First-principles data

r²SCAN molecular dynamics gives one impact of a neutral 50 eV Ar atom on bare Mo(110) (incident along the normal, on a line that passes 1.56 Å from Mo at the top and 1.68 Å from Mo at the top, slab at 0 K, depths below the host's highest atom, negative above it) (remark: one trajectory, not a mean) a depth of the projectile (at 134 fs) of -3.82 Å.